Computed values

Fe3Ti2Zr (No. 123) by r²SCAN -> volume-specific absorption cross-section σ_abs/V of a small sphere in H₂O (400–700 nm) 13 μm²/μm³, volume-specific absorption cross-section σ_abs/V of a small sphere in H₂O (700–1350 nm) 6.3 μm²/μm³
SSc5Sn3 (No. 193) by r²SCAN -> volume-specific absorption cross-section σ_abs/V of a small sphere in H₂O (400–700 nm) 16 μm²/μm³, volume-specific absorption cross-section σ_abs/V of a small sphere in H₂O (700–1350 nm) 5.3 μm²/μm³
HoRh2Si2 (I4/mmm) by r²SCAN -> volume-specific absorption cross-section σ_abs/V of a small sphere in H₂O (400–700 nm) 22 μm²/μm³, volume-specific absorption cross-section σ_abs/V of a small sphere in H₂O (700–1350 nm) 4.8 μm²/μm³
C5MoTi4 (No. 166) by r²SCAN -> volume-specific absorption cross-section σ_abs/V of a small sphere in H₂O (400–700 nm) 10 μm²/μm³, volume-specific absorption cross-section σ_abs/V of a small sphere in H₂O (700–1350 nm) 6.7 μm²/μm³
RhYZr (No. 62) by r²SCAN -> volume-specific absorption cross-section σ_abs/V of a small sphere in H₂O (400–700 nm) 14 μm²/μm³, volume-specific absorption cross-section σ_abs/V of a small sphere in H₂O (700–1350 nm) 6.5 μm²/μm³
Ag4Ge2Sr3 (No. 12) by r²SCAN -> volume-specific absorption cross-section σ_abs/V of a small sphere in H₂O (400–700 nm) 33 μm²/μm³, volume-specific absorption cross-section σ_abs/V of a small sphere in H₂O (700–1350 nm) 5.4 μm²/μm³
Cs2AgCuBr4Cl2 (I4/mmm) by r2SCAN+U+rVV10 -> volume-specific absorption cross-section σ_abs/V of a small sphere in H₂O (400–700 nm) 18 μm²/μm³, volume-specific absorption cross-section σ_abs/V of a small sphere in H₂O (700–1350 nm) 22 μm²/μm³
IrLaZn11 (No. 12) by r²SCAN -> volume-specific absorption cross-section σ_abs/V of a small sphere in H₂O (400–700 nm) 14 μm²/μm³, volume-specific absorption cross-section σ_abs/V of a small sphere in H₂O (700–1350 nm) 3.9 μm²/μm³
Pt (Fm-3m) by r²SCAN -> volume-specific absorption cross-section σ_abs/V of a small sphere in H₂O (400–700 nm) 11 μm²/μm³, volume-specific absorption cross-section σ_abs/V of a small sphere in H₂O (700–1350 nm) 1.8 μm²/μm³
AuB2Hf2 (No. 65) by r²SCAN -> volume-specific absorption cross-section σ_abs/V of a small sphere in H₂O (400–700 nm) 18 μm²/μm³, volume-specific absorption cross-section σ_abs/V of a small sphere in H₂O (700–1350 nm) 8.2 μm²/μm³
Ge3PtSr2 (No. 25) by r²SCAN -> volume-specific absorption cross-section σ_abs/V of a small sphere in H₂O (400–700 nm) 12 μm²/μm³, volume-specific absorption cross-section σ_abs/V of a small sphere in H₂O (700–1350 nm) 5.1 μm²/μm³
Ga8In3Sn3 (No. 71) by r²SCAN -> volume-specific absorption cross-section σ_abs/V of a small sphere in H₂O (400–700 nm) 5.0 μm²/μm³, volume-specific absorption cross-section σ_abs/V of a small sphere in H₂O (700–1350 nm) 1.4 μm²/μm³
AuPt2Zn5 (No. 139) by r²SCAN -> volume-specific absorption cross-section σ_abs/V of a small sphere in H₂O (400–700 nm) 26 μm²/μm³, volume-specific absorption cross-section σ_abs/V of a small sphere in H₂O (700–1350 nm) 2.2 μm²/μm³
NbNiPd2 (No. 59) by r²SCAN -> volume-specific absorption cross-section σ_abs/V of a small sphere in H₂O (400–700 nm) 8.3 μm²/μm³, volume-specific absorption cross-section σ_abs/V of a small sphere in H₂O (700–1350 nm) 3.0 μm²/μm³
Ca5YS6 (C2/m) by r²SCAN -> volume-specific absorption cross-section σ_abs/V of a small sphere in H₂O (400–700 nm) 0.94 μm²/μm³, volume-specific absorption cross-section σ_abs/V of a small sphere in H₂O (700–1350 nm) 22 μm²/μm³
PdRh2Te4 (No. 12) by r²SCAN -> volume-specific absorption cross-section σ_abs/V of a small sphere in H₂O (400–700 nm) 20 μm²/μm³, volume-specific absorption cross-section σ_abs/V of a small sphere in H₂O (700–1350 nm) 4.9 μm²/μm³
Ni2CuGa2 (P4/mbm) by r²SCAN -> volume-specific absorption cross-section σ_abs/V of a small sphere in H₂O (400–700 nm) 15 μm²/μm³, volume-specific absorption cross-section σ_abs/V of a small sphere in H₂O (700–1350 nm) 8.4 μm²/μm³
Au4Cu3Ni (No. 47) by r²SCAN -> volume-specific absorption cross-section σ_abs/V of a small sphere in H₂O (400–700 nm) 23 μm²/μm³, volume-specific absorption cross-section σ_abs/V of a small sphere in H₂O (700–1350 nm) 3.5 μm²/μm³
AsCTa3 (No. 63) by r²SCAN -> volume-specific absorption cross-section σ_abs/V of a small sphere in H₂O (400–700 nm) 14 μm²/μm³, volume-specific absorption cross-section σ_abs/V of a small sphere in H₂O (700–1350 nm) 4.7 μm²/μm³
Au2BiY (No. 225) by r²SCAN -> volume-specific absorption cross-section σ_abs/V of a small sphere in H₂O (400–700 nm) 17 μm²/μm³, volume-specific absorption cross-section σ_abs/V of a small sphere in H₂O (700–1350 nm) 4.1 μm²/μm³
SrCuGa3 (I4mm) by r²SCAN -> volume-specific absorption cross-section σ_abs/V of a small sphere in H₂O (400–700 nm) 18 μm²/μm³, volume-specific absorption cross-section σ_abs/V of a small sphere in H₂O (700–1350 nm) 5.3 μm²/μm³
ZrNb3 (Immm) by r²SCAN -> volume-specific absorption cross-section σ_abs/V of a small sphere in H₂O (400–700 nm) 15 μm²/μm³, volume-specific absorption cross-section σ_abs/V of a small sphere in H₂O (700–1350 nm) 3.1 μm²/μm³
CuLaMg (No. 12) by r²SCAN -> volume-specific absorption cross-section σ_abs/V of a small sphere in H₂O (400–700 nm) 24 μm²/μm³, volume-specific absorption cross-section σ_abs/V of a small sphere in H₂O (700–1350 nm) 5.7 μm²/μm³
YSe3 (Cmcm) by r2SCAN+rVV10 -> volume-specific absorption cross-section σ_abs/V of a small sphere in H₂O (400–700 nm) 33 μm²/μm³, volume-specific absorption cross-section σ_abs/V of a small sphere in H₂O (700–1350 nm) 1.1 μm²/μm³
AlPt6Zn (No. 123) by r²SCAN -> volume-specific absorption cross-section σ_abs/V of a small sphere in H₂O (400–700 nm) 11 μm²/μm³, volume-specific absorption cross-section σ_abs/V of a small sphere in H₂O (700–1350 nm) 4.9 μm²/μm³
HfSnTc (No. 139) by r²SCAN -> volume-specific absorption cross-section σ_abs/V of a small sphere in H₂O (400–700 nm) 9.1 μm²/μm³, volume-specific absorption cross-section σ_abs/V of a small sphere in H₂O (700–1350 nm) 2.8 μm²/μm³
CHf4NZn2 (No. 164) by r²SCAN -> volume-specific absorption cross-section σ_abs/V of a small sphere in H₂O (400–700 nm) 18 μm²/μm³, volume-specific absorption cross-section σ_abs/V of a small sphere in H₂O (700–1350 nm) 6.7 μm²/μm³
CaSb2Sn2 (No. 166) by r2SCAN+rVV10 -> volume-specific absorption cross-section σ_abs/V of a small sphere in H₂O (400–700 nm) 6.1 μm²/μm³, volume-specific absorption cross-section σ_abs/V of a small sphere in H₂O (700–1350 nm) 2.1 μm²/μm³
AuBa (No. 62) by r²SCAN -> volume-specific absorption cross-section σ_abs/V of a small sphere in H₂O (400–700 nm) 33 μm²/μm³, volume-specific absorption cross-section σ_abs/V of a small sphere in H₂O (700–1350 nm) 8.6 μm²/μm³
Ba4AuBi2As2 (C2/m) by r2SCAN+rVV10 -> volume-specific absorption cross-section σ_abs/V of a small sphere in H₂O (400–700 nm) 12 μm²/μm³, volume-specific absorption cross-section σ_abs/V of a small sphere in H₂O (700–1350 nm) 3.0 μm²/μm³
IrNbP (No. 189) by r²SCAN -> volume-specific absorption cross-section σ_abs/V of a small sphere in H₂O (400–700 nm) 11 μm²/μm³, volume-specific absorption cross-section σ_abs/V of a small sphere in H₂O (700–1350 nm) 3.9 μm²/μm³
Mg4Cu2Zn (R-3m) by r²SCAN -> volume-specific absorption cross-section σ_abs/V of a small sphere in H₂O (400–700 nm) 11 μm²/μm³, volume-specific absorption cross-section σ_abs/V of a small sphere in H₂O (700–1350 nm) 3.2 μm²/μm³